Computed values

* Ga2AlAsTe3 [Cm]: vdW-DF-cx (remark: doubtful: it includes the strain energy of another functional's geometry) formation energy -0.32 eV/atom
* 3R-silver indium oxide, Hf incorporated on the Ag sublattice, substitution level 1/7: r2SCAN lattice constant a 3.293 Å, lattice constant c 19.16 Å, mean distance from the doped site to its 2 nearest neighbours 2.003 Å, change in volume per atom 1.664 %
* Al₂BAs₃ [Imm2, no. 44], (0 1 0) surface plane, thickness t = 11.4 Å: optPBE-vdW surface energy 1.05 J/m2
* YMoN3 [Ama2], (010) surface, 14.4 Å film: PBEsol electron affinity 3.67 eV
* HfW₃C₄ [P-1, no. 2]: SCAN+rVV10 density of states within about 0.4 eV of the Fermi level 0.336 states/eV per atom
* Ti₇VC₂N₆ [P1, no. 1], neutral vacant Ti site (site 6 of 7), 32-atom host supercell, chemical potentials taken from the elemental phases: HSE06 (remark: doubtful: it includes the strain energy of another functional's geometry) formation energy 5.28 eV
* FeRhPd [P4/nmm, no. 129], (1 1 0) surface plane, thickness t = 5.7 Å: HSE12 density of states within about 0.2 eV of the Fermi level 0.338 states/eV per atom, spin polarisation near the Fermi level -23.89 %, largest spin moment on one atom 3.775 μB
* MoRuRhCo [Pm, no. 6]: HSE06 density of states within about 0.4 eV of the Fermi level 0.513 states/eV per atom